DFT results

Compound; Space group; Case; Functional; Result
orthorhombic Cu₂MgSiSe₄; Pmn2₁; +6.75% shear strain between [010] and [100]; optB88-vdW; "energy relative to the unstrained structure 6.202 meV per atom; shearing stress 1.287 GPa"
SrAl2Se4; Cccm; -; GGA-PBEsol; "lowest zone-center optical phonon frequency (negative if imaginary) 47.26 cm⁻¹; average lattice thermal conductivity at room temperature 2.252 W/(m·K); isotropic average of the lattice thermal conductivity tensor at room temperature in the absence of isotopic disorder 2.282 W/(m·K)"